Computed values

Formula, Symmetry, Theory, Shear modulus [GPa], Young's modulus [GPa]
SrNi2, Fd-3m, r2SCAN, 31, 83
NiBe5, F-43m, PBE, 152, 337